DFT results

oxygen vacancy near the interface between amorphous Al2O3 and ZnO(11-20), d = 2.3 Å from interface 1 into ZnO, NN: 4 Zn by HSE (remark: one site in one model; a metastable level; this method missed its lab check; includes rebonding) -> vertical level above valence band of ZnO (charge +1 to 0) 3.03 eV, relaxation energy after the vertical transition (charge +1 to 0) 1.06 eV, vertical level above valence band of ZnO (charge 0 to +1) 0.24 eV, relaxation energy after the vertical transition (charge 0 to +1) 1.72 eV, mass-weighted displacement ΔQ between the charge states (+1/0) 10.8 amu^½ Å